Calculated properties

Crystal  System  Theory  Remark  Quadrupole coupling C_Q of ¹⁷O [MHz]  Field-gradient asymmetry η
a-InGaZnO4 model prepared by cooling at 270 K/ps  O atom (bonded to 2 Ga and 1 Zn; 3.95 Å from the defect) at an O vacancy holding two H (charge +2; as one H on metal and a hydroxyl; the missing O was bonded to 1 In, 1 Ga and 2 Zn; nearest metals Ga at 1.8 Å, In at 2.1 Å, Zn at 2.4 Å, Zn at 2.5 Å and In at 3.5 Å)  r²SCAN  such values missed their lab check; a learned potential made the glass  -3.80  0.68